Simulation summary

As<sub>2</sub>Ca<sub>2</sub>MgSeZn (#160) | HSE06 | theoretical E<sub>g</sub>^dir: 1.96 eV | theoretical band gap with SOC: 1.81 eV
PaAl<sub>3</sub> intermetallic (#221), (211) facet | r²SCAN | γ<sub>surf</sub>: 1.43 J/m2
CuGaS<sub>4</sub>SrZn (#144), P incorporated on the S sublattice | the study of a defect (r2SCAN, along one configuration coordinate) | Huang-Rhys factor of the defect: 9.1 | room-temperature linewidth of the acceptor emission band: 0.29 eV
Ba3(O2)7 (Amm2) | r2SCAN+rVV10 | compression modulus: 41 GPa
Lu3AsS3 (Pm-3m) | r2SCAN+rVV10 | net magnetic moment μ: 0.00 μB per atom
RbZr4O2N3 (R-3m) | r²SCAN | cell volume per atom: 13.5 Å3/atom
As<sub>2</sub>Co<sub>2</sub>O<sub>5</sub> (#5) | r2SCAN+U | net magnetic moment μ: 0.00 μB per atom
As<sub>2</sub>GeO<sub>7</sub> (#2) | HSE06 | theoretical bandgap: 4.71 eV